Calculated properties

Crystal	Case	Theory	Remark	(2-/3-) CTL above the VBM [eV]
rhombohedral MoS2	Sc_Mo	G₀W₀@r²SCAN + r²SCAN+rVV10 relaxation energies	less sure for a partly filled d or f shell; a charge may not be stable; an unsure finite-size correction; not converged with the cell's size; not checked against measurements	1.40